Computed values

According to vdW-DF-cx, lautite (AsCuS) has a density of states N(E) averaged over approximately E_F ± 0.4 eV of 0.086 states/eV per atom.
At the GGA-PBEsol level, Ge3OZr5 (space group P63/mcm, #193) shows a density of states N(E) averaged over approximately E_F ± 0.4 eV of 0.435 states/eV per atom.
At the optB88-vdW level, the neutral point defect Si_{W} in CoSi2WZr (space group I-4m2, #119) (25-atom cell) shows a density of states N(E) averaged over approximately E_F ± 0.4 eV of 0.811 states/eV per atom, a spin polarization around the Fermi energy of -8.54 %, a total magnetic moment per cell of 3.045 Bohr magnetons and a highest spin moment of any atom of 1.404 Bohr magnetons.
According to r²SCAN, Co substituting for Pd (next to 4 Mo and 8 Pd) in MgMoPd6 (space group P4/mmm) (1 in 24) has a density of states N(E) averaged over approximately E_F ± 0.4 eV of 0.578 states/eV per atom.
At the HSE level, the neutral point defect H_{i} in SiSr4Zn3 (space group Pmm2, #25) (32-atom cell) shows a density of states N(E) averaged over approximately E_F ± 0.4 eV of 0.541 states/eV per atom.
At the r²SCAN level, the point defect La_{Np} in Ni2Np (space group C2/m, #12) (1 in 12) shows a density of states N(E) averaged over approximately E_F ± 0.4 eV of 0.866 states/eV per atom, a spin polarization around the Fermi energy of 1.62 %, a total magnetic moment per cell of 3.61 Bohr magnetons and a highest spin moment of any atom of 3.613 Bohr magnetons.
According to GGA-PBEsol, a neutral Rh-on-Ti antisite in Ti2Rh9Zn (space group P4/mmm) (48-atom cell) has a density of states N(E) averaged over approximately E_F ± 0.4 eV of 0.947 states/eV per atom.
According to GGA-PBEsol, the neutral point defect Pd_{i} in AuBa6Pd2Rh (space group R3, #146) (30-atom cell) has a density of states N(E) averaged over approximately E_F ± 0.4 eV of 0.552 states/eV per atom.
At the HSE level, In4MgS8Sn (space group R3m, #160) shows a density of states N(E) averaged over approximately E_F ± 0.4 eV of 0.117 states/eV per atom.
At the r2SCAN+SOC level, the point defect B_{N} (site 7 of 7) in HfN7Ti4Zr2 (space group R3m, #160) (14.3% B) shows a density of states N(E) averaged over approximately E_F ± 0.4 eV of 0.358 states/eV per atom.
At the r²SCAN level, the neutral point defect V_{Si} in AlSiSrZn2 (space group I4mm, #107) (25-atom cell) shows a density of states N(E) averaged over approximately E_F ± 0.4 eV of 0.293 states/eV per atom.
According to r2SCAN+rVV10, Bi substituting for Se in Pd2SeS3 (space group P21) (1 in 4) has a density of states N(E) averaged over approximately E_F ± 0.4 eV of 0.242 states/eV per atom.
According to BLYP, the neutral point defect In_{Ag} (site 3 of 4) in Ag9In2Zn (space group P4/mmm, #123) (24-atom cell) has a density of states N(E) averaged over approximately E_F ± 0.4 eV of 0.274 states/eV per atom.
At the GGA-PBEsol level, the point defect Ag_{Pd} in Al3Pd2Sc3Si (space group P31m, #157) (1 in 12) shows a density of states N(E) averaged over approximately E_F ± 0.4 eV of 0.498 states/eV per atom.
At the SOGGA level, the point defect Sn_{In} in AuInPtSr (space group R3m, #160) (1 in 8) (remark: doubtful: the average over energy may be far from the value at the Fermi level itself, and can even change the other way) shows a density of states N(E) averaged over approximately E_F ± 0.4 eV of 0.418 states/eV per atom.
At the HSE03 level, Ba3La3MgSe8 (space group R-3m, #166) shows a density of states N(E) averaged over approximately E_F ± 0.4 eV of 0.230 states/eV per atom.
At the r²SCAN level, Ag4CaLaMg2 (space group R-3m, #166) shows a density of states N(E) averaged over approximately E_F ± 0.4 eV of 0.539 states/eV per atom.
At the WC level, Pd substituting for Pt (next to 4 Pt and 8 Ti) in Ti5Pt3 (space group Cmmm) (1 in 12) shows a density of states N(E) averaged over approximately E_F ± 0.4 eV of 1.315 states/eV per atom.
According to GGA-PBEsol, Ga substituting for Si (next to 8 Fe and 2 Si) in Fe5Si3 (space group I4/mcm) (1 in 12) has a density of states N(E) averaged over approximately E_F ± 0.4 eV of 0.870 states/eV per atom, a spin polarization around the Fermi energy of -33.51 %, a total magnetic moment per cell of 30.94 Bohr magnetons and a highest spin moment of any atom of 1.867 Bohr magnetons.
According to r2SCAN+rVV10+SOC, Br substituting for S (6-fold site) in Nb3S4 (space group P63/m) (6.25% Br) has a density of states N(E) averaged over approximately E_F ± 0.4 eV of 0.385 states/eV per atom.
At the r2SCAN+SOC level, Bi substituting for Ge in LaRh6Ge3As (space group P-6m2) (1 in 9) shows a density of states N(E) averaged over approximately E_F ± 0.4 eV of 0.402 states/eV per atom.
At the WC level, AlB2 (space group P6/mmm) shows a density of states N(E) averaged over approximately E_F ± 0.4 eV of 0.124 states/eV per atom.
At the vdW-DF3-opt2 level, Te6Ti2Zr (space group P-31m, #162) shows a density of states N(E) averaged over approximately E_F ± 0.4 eV of 0.502 states/eV per atom.
At the GGA-PBEsol level, the point defect Fe_{Ti} (12-fold site) in B4Ti3 (space group Immm, #71) (16.7% Fe) shows a density of states N(E) averaged over approximately E_F ± 0.4 eV of 0.455 states/eV per atom, a spin polarization around the Fermi energy of 2.69 %, a total magnetic moment per cell of 1.46 Bohr magnetons and a highest spin moment of any atom of 1.551 Bohr magnetons.
According to GGA-PBEsol, AgNiSc2 (space group P4/mmm, #123) has a density of states N(E) averaged over approximately E_F ± 0.4 eV of 0.786 states/eV per atom.
According to HISS, L12 Fe3Pt has a density of states N(E) averaged over approximately E_F ± 0.4 eV of 0.624 states/eV per atom, a spin polarization around the Fermi energy of -72.91 % and a highest spin moment of any atom of 3.330 Bohr magnetons. In experiments on it, the ordered moment is 2.7 μB (ordered fcc, for Fe).
According to GGA-PBEsol, the neutral point defect Ti_{i} in NTiZr2 (space group Immm, #71) (36-atom cell) has a density of states N(E) averaged over approximately E_F ± 0.4 eV of 0.792 states/eV per atom.
According to DFT-LDA, CuGa2NiZr8 (space group P422, #89) has a density of states N(E) averaged over approximately E_F ± 0.4 eV of 1.169 states/eV per atom.
At the r²SCAN level, the point defect Au_{Rh} in GaRhV6 (space group Pm-3, #200) (1 in 4) shows a density of states N(E) averaged over approximately E_F ± 0.4 eV of 1.085 states/eV per atom.
At the GGA-PBEsol level, Al2NbTi (space group P4/mmm, #123) shows a density of states N(E) averaged over approximately E_F ± 0.4 eV of 0.700 states/eV per atom.
According to r²SCAN, Cd substituting for Au in ZrAu2 (space group I4/mmm) (1 in 18) has a density of states N(E) averaged over approximately E_F ± 0.4 eV of 0.544 states/eV per atom.
According to DFT-LDA, Ir substituting for Co in MnCo2Al (space group Fm-3m) (1 in 16) has a density of states N(E) averaged over approximately E_F ± 0.4 eV of 0.724 states/eV per atom, a spin polarization around the Fermi energy of 70.57 %, a total magnetic moment per cell of 32.04 Bohr magnetons and a highest spin moment of any atom of 2.561 Bohr magnetons.